First-principles data

At the DFT-PBE level, Sr3HfTiO7 in I4mm (-1.5% uniaxial strain along [001]) shows a calculated E_gap of 1.89 eV. At the DFT-PBE level, Al3Zr2C4 in P6_3/mmc (-2% [11-20] uniaxial strain) shows a N(E) within ~0.4 eV of E_F of 0.111 states/eV per atom, an elastic strain energy of 5.679 meV per atom and a uniaxial stress (+ tensile, − compressive) of -7.465 GPa. At the DFT-PBEsol level, ZnMgAsCl in P3m1 (pressurized to 4.5 GPa) shows an average volume per atom of 21.4 Å³/atom. At the HSE06@PBE level, Ga5InN6 in Cm (+2% [001] uniaxial strain) shows a calculated E_g^dir of 2.222 eV.